Calculated properties

## Heusler Ru2ZrSn
r2SCAN results
D_calc: 10.28 g/cm3
E_coh per atom: 6.04 eV/atom
density of states at the Fermi energy: 0.02 per eV per atom

## SnTa4Te4 (P4/mcc)
r2SCAN+rVV10 results
D_calc: 8.06 g/cm3
energy relative to competing phases: 242 meV per atom
E_coh per atom: 5.29 eV/atom
density of states at the Fermi energy: 0.13 per eV per atom

## Sc3RhO6 (R3)
r2SCAN+rVV10 results
volume: 11.3 Å3/atom

## LaPTe (P21/m)
r2SCAN with spin-orbit coupling results
VBM spin splitting (r2SCAN): 0.000 meV
Rashba parameter at the VBM (r2SCAN): 0.00 eV Å
spin splitting at the bottom of the conduction band with the r2SCAN meta-GGA: 0.000 meV
CBM Rashba splitting parameter calculated with r²SCAN: 0.00 eV Å
valence-band-edge valley splitting calculated with r²SCAN: 0.000 meV

## FeOsO4 (P2/c), transition: Curie
r2SCAN linear response, Monte Carlo results
T_C (linear response): 939 K

## ScCrV2O6 (C2/c)
PBE results
net magnetic moment μ: 0.70 μB per atom

## Li3YBr6 (C2)
r2SCAN+rVV10 results
D_calc: 3.82 g/cm3
energy relative to competing phases: 3 meV per atom
E_coh per atom: 3.70 eV/atom

## Li2SrO2 (P-3m1)
HSE06 results
calculated band gap: 5.78 eV

## La2Os2Zn (Immm)
r2SCAN results
bulk modulus K: 104 GPa

## Li4Mn2AgAs3 (Imm2)
HSE06 results
calculated direct band gap: 1.62 eV
D_calc: 4.49 g/cm3

## CsCrWCl6 (C2)
r2SCAN+U results
net magnetic moment μ: 0.00 μB per atom

## BaZrSe3 (Pm-3m)
r2SCAN+rVV10 results
bulk modulus K: 67 GPa

## Fe5Ti3O14 (Cm)
r2SCAN+U results
maximum on-site magnetic moment: 3.89 Bohr magnetons
volume magnetization μ_0M: 0.00 T
FM stabilisation energy against the most favourable competing order: -154 meV per magnetic atom

## DyMoB3 (P21/m)
PBE results
volume: 11.5 Å3/atom

## CaMg4ZnP4 (Pm)
r2SCAN+rVV10 results
D_calc: 2.76 g/cm3
energy relative to competing phases: 26 meV per atom
E_coh per atom: 3.42 eV/atom

## BaAuF7 (P-1)
r2SCAN results
formation enthalpy: -2.17 eV/atom